DFT results

Q: What does DFT-LDA give for 1L CuLaP2Se6 (CuInP2S6 prototype) (in a form with no polar shift, on the polar form's lattice) (remark: not checked against measurements)?
A: The energy relative to the polar form is 136.44 meV per 10-atom cell.